Calculated properties

compound, symmetry, lab value, theory, result
HgSe (mercury selenide), I4, HgSe (F-43m): band gap 0.0 eV (zero-gap material), HSE, computed min. direct gap 2.53 eV
F6 Na2 Rb1 Sc1, P63, -, r²SCAN, computed electronic band gap 7.5 eV